Computed values

Formula, Space group, System, Theory, Remark, Result
RaZnPF, P4/nmm, -, PET-MAD-S 1.6 (machine-learned potential), -, shear modulus (VRH average) 20.44 GPa; VRH-averaged elastic modulus E 54.09 GPa; elastic stiffness constant C11 81.72 GPa; elastic stiffness constant C12 29.48 GPa; elastic stiffness constant C13 41.27 GPa; elastic stiffness constant C33 71.81 GPa
Nb3Mo2Ru, -, "(010) film, about 14 Å thick ({110} on the underlying cubic axes), with Pt for the outermost Ru", GGA-PBEsol, doubtful, D(E) averaged from about 0.2 eV below to about 0.2 eV above E_F 0.748 states/eV per atom
Rh3IrP8, P1, -, v2-sregTM, -, calculated electronic band gap 0.51 eV
(100)-oriented Al4Ga2Ba surface, Cmmm, d_slab = 9.0 Å, HSE, doubtful: it includes the strain energy of another functional's geometry, surface energy 0.72 J m-2
V2Ni2O7, C2/c, -, AM05, not the ground state; doubtful: it includes the strain energy of another functional's geometry, formation energy from the elements -1.77 eV/atom
ZrNa2Ge2O7, P-1, -, r2SCAN+rVV10, doubtful: it includes the strain energy of another functional's geometry, formation energy from the elements -2.42 eV/atom
AuBS2, P2_1, -, r²SCAN, -, D_calc 6.223 g/cm³; average nearest-neighbor distance 1.958 angstrom; unit-cell edge length a 4.355 angstrom; lattice parameter b 4.795 angstrom; c-axis lattice parameter 6.954 angstrom; β (conventional cell) 92.46 degrees
(110)-oriented IrFe2Zr3 surface, P4/mmm, d_slab = 4.5 Å, DFT-LDA, doubtful, magnetization M 0.39 Bohr magnetons per atom